Q: What does DFT-HSE06 give for LiSr2Zn2GaN4 (P21/m)?
A: The theoretical band gap is 2.28 eV.

Q: What does DFT (LDA) give for InNi3Zr3Sb2 (Imm2)?
A: The volume is 18.1 Å³ per atom.

Q: What does DFT-r2SCAN give for In3Bi2O8 (C2/m)?
A: The theoretical band gap is 0.00 eV.

Task: estimate the r2SCAN+rVV10 result for CuZn2GaTe4 (I-42m).
Answer: density 5.83 g/cm³, energy above competing phases 5 meV/atom and cohesive energy 2.97 eV/atom